DFT-PBEsol gives SrZn₂InSi [C2] a unit-cell edge length a of 6.085 Å, a b-axis lattice constant of 11.14 Å, a length of lattice vector c of 4.278 Å, a crystal density of 5.806 g/cm^3, an average distance from each atom to its closest neighbor of 2.674 Å and a mean nearest-neighbour (NN) distance of indium for a coordination number of 4 of 2.671 Å.
DFT-r2SCAN gives V2AlZn5 [C222] a unit-cell edge length a of 5.346 Å, a b-axis lattice constant of 8.170 Å, a length of lattice vector c of 5.343 Å, a crystal density of 6.487 g/cm^3 and an average distance from each atom to its closest neighbor of 2.670 Å.
DFT-r2SCAN predicts that MoPt2Au2 [P-3m1] (+2% uniaxial strain along [1-100]) has a unit-cell edge length a of 2.844 Å, a length of lattice vector c of 11.82 Å, a crystal density of 17.94 g/cm^3, an average distance from each atom to its closest neighbor of 2.741 Å, a smallest first-neighbour distance of gold of 2.776 Å and a longest Au–X distance (X = first-shell neighbor) of 3.031 Å.
DFT-r2SCAN predicts that VNi2Ga [P4/mmm] has a unit-cell edge length a of 2.623 Å, a length of lattice vector c of 6.851 Å, a crystal density of 8.386 g/cm^3 and an average distance from each atom to its closest neighbor of 2.510 Å.
DFT-HSE06 gives Ba₂LaBiO₆ [C2/m] (ε_[010] = -3%, uniaxial) a unit-cell edge length a of 10.73 Å, a b-axis lattice constant of 6.002 Å, a length of lattice vector c of 6.315 Å, a crystal density of 7.166 g/cm^3, an average distance from each atom to its closest neighbor of 2.242 Å and a smallest first-neighbour distance of lanthanum of 2.344 Å.
DFT-r2SCAN predicts that ZrTaAg [P4/nmm] has a unit-cell edge length a of 3.418 Å, a length of lattice vector c of 9.853 Å, a crystal density of 10.96 g/cm^3 and an average distance from each atom to its closest neighbor of 2.876 Å.
DFT-r2SCAN predicts that TaPt6Sn [P4/mmm] has a unit-cell edge length a of 3.993 Å, a length of lattice vector c of 8.047 Å, a crystal density of 19.03 g/cm^3 and an average distance from each atom to its closest neighbor of 2.776 Å.
HSE06+D3 gives TeSe₂ [C2] (ε_[010] = -3%, uniaxial) (remark: doubtful: the cell may not be fully relaxed) a unit-cell edge length a of 8.100 Å, a length of lattice vector c of 5.229 Å, a crystal density of 5.277 g/cm^3, an average distance from each atom to its closest neighbor of 2.447 Å, a smallest first-neighbour distance of selenium of 2.383 Å and a mean strain normal to the load axis of 0.687 %.
DFT-r2SCAN gives MgCdSe2 [P-4m2] (-2.4% biaxial strain in the (001) plane) a unit-cell edge length a of 4.176 Å, a length of lattice vector c of 6.209 Å, a crystal density of 4.518 g/cm^3, an average distance from each atom to its closest neighbor of 2.581 Å, a smallest first-neighbour distance of selenium of 2.560 Å and a longest Se–X distance (X = first-shell neighbor) of 2.645 Å.
DFT-HSE06 gives MgCd2SeTe2 [P3m1] a unit-cell edge length a of 7.803 Å, a b-axis lattice constant of 4.506 Å, a length of lattice vector c of 11.05 Å, a crystal density of 4.988 g/cm^3, an average distance from each atom to its closest neighbor of 2.738 Å and a mean nearest-neighbour (NN) distance of selenium for a coordination number of 4 of 2.678 Å.
DFT-r2SCAN gives CaPtAs₂O₈ [C2/m] a unit-cell edge length a of 8.006 Å, a b-axis lattice constant of 5.460 Å, a length of lattice vector c of 7.125 Å, a crystal density of 5.473 g/cm^3, an average distance from each atom to its closest neighbor of 1.769 Å and a β (conventional cell) of 91.73 degrees.
DFT-r2SCAN predicts that Sc₂InGaN₄ [Cmmm] (ε_biax = +1.2% in the (100) plane) has a unit-cell edge length a of 6.303 Å, a b-axis lattice constant of 9.195 Å, a length of lattice vector c of 3.188 Å, a crystal density of 5.941 g/cm^3, an average distance from each atom to its closest neighbor of 2.211 Å and a smallest first-neighbour distance of scandium of 2.241 Å.
DFT-r2SCAN gives NiCu₂Sn₂ [P6̄m2] a unit-cell edge length a of 4.289 Å, a length of lattice vector c of 5.091 Å, a crystal density of 8.667 g/cm^3, an average distance from each atom to its closest neighbor of 2.507 Å, a smallest first-neighbour distance of copper of 2.518 Å and a longest Cu–X distance (X = first-shell neighbor) of 2.790 Å.
DFT-PBEsol gives Sc₂NiZn [P4/mmm] a unit-cell edge length a of 3.187 Å, a length of lattice vector c of 6.533 Å, a crystal density of 5.353 g/cm^3, an average distance from each atom to its closest neighbor of 2.751 Å and a mean nearest-neighbour (NN) distance of nickel for a coordination number of 8 of 2.716 Å.
DFT-r2SCAN predicts that double perovskite NaLa₂TaO₆ (ε_[100] = +1%, uniaxial) has a unit-cell edge length a of 5.749 Å, a b-axis lattice constant of 5.952 Å, a length of lattice vector c of 9.896 Å, a crystal density of 6.888 g/cm^3, an average distance from each atom to its closest neighbor of 2.104 Å and a smallest first-neighbour distance of lanthanum of 2.379 Å.
DFT-r2SCAN gives InGaNAs [Pmn2₁] a unit-cell edge length a of 3.760 Å, a b-axis lattice constant of 6.446 Å, a length of lattice vector c of 6.180 Å, a crystal density of 6.063 g/cm^3, an average distance from each atom to its closest neighbor of 2.127 Å and a mean shortest distance from N to any other atom of 1.942 Å.